PBE0-D3(BJ)/SMD//B3LYP-D4 run on hydrolysis of the Ge–Si bond in the SiGe cluster model GeH3-SiH3 by H2O in aqueous solution, pure water, 3 explicit water molecules added, direct reaction, no adduct formed (remark: this method missed its lab check; in ωB97M-V/SMD it lies below a neighboring minimum, so is no barrier from that side) finished: free energy of the second transition state (2 hydrogen transfers) with respect to the isolated reactants at 25 °C = 169.1 kJ mol⁻¹